Calculated properties

| Compound | Space group | Method | Cell volume per atom [Å³ per atom] |
|---|---|---|---|
| GaCuLa | C2/m | PBEsol | 20 |
| ordered HgS₀.₈Se₀.₂ | I4/mmm | BEEF-vdW | 23 |